Computed values

Compound	Space group	measured	Method	Calculated band-gap energy [eV]
In5As2Sb3	R3m, no. 160	InAs0.4Sb0.6 (alloy, F-43m): optical gap 0.1 eV (298 K, approximate composition of gap minimum; may be raised by Moss-Burstein shift, optical absorption)	GGA-PBE	0.00
In2PAs	P3m1	-	HSE	0.60